- unmodified molybdenum (110), ordered monolayer of the phosphonic acid C2H7O3P (R-PO(OH)2 → RPO3H* + ½ H2, R = ethyl), 4.09 × 10¹⁴ molecules/cm², 2 per cell: optB88-vdW on rev-vdW-DF2 geometries (remark: this kind of calculation missed its lab check; such changes were mostly too negative; noisy by about 0.05 eV) ΔΦ -2.57 eV